DFT results

When PtZrSnSe6 [No. 149] is calculated with r2SCAN+rVV10, the conduction-band effective mass is 0.70 m_e. When sulvanite Cu3NbS4 [P-43m] is calculated with optB88-vdW, the conduction-band effective mass is 1.22 m_e.